Simulation summary

crystal & system & functional & d_min(As–Ga) [angstrom] & As-Ga bond length (max) [angstrom] & arsenic–tantalum bond distance to the adsorbate [angstrom] \\
\hline
bare GaAs(110) & surface As atom (bonded to 3 Ga, and to Ta of the adsorbate; 0.1 Å below the adsorbate-free surface's top heavy atom) beside intact adsorbed Ta(NMe2)5, coverage 0.74 per nm² & r2SCAN+rVV10 & 2.41 & 2.45 & 2.99 \\